Calculated properties

1. thermal ALD of NbSi2 on Si-terminated NbSi2(10-12) from NbCp(CO)4, then Si2H6, doses: 10 Pa for 2 s then 100 Pa for 10 s, with 5 s purges: a mean-field microkinetic model on RPBE//rev-vdW-DF2 (worse than guessing on published processes) (remark: this model missed its lab check; the model has no sink for the precursor's carbon, so any that stays limits growth; saturation is unsure, as dense layers rebuild the surface; no growth of NbSi2; that may be false, as this functional puts deposition too far uphill) net Nb growth per cycle (100 °C) 0.00 atoms/nm², net Si growth per cycle (100 °C) 0.00 atoms/nm², net Nb growth per cycle (200 °C) 0.00 atoms/nm², net Si growth per cycle (200 °C) 0.00 atoms/nm², net Nb growth per cycle (300 °C) 0.00 atoms/nm², net Si growth per cycle (300 °C) 0.00 atoms/nm²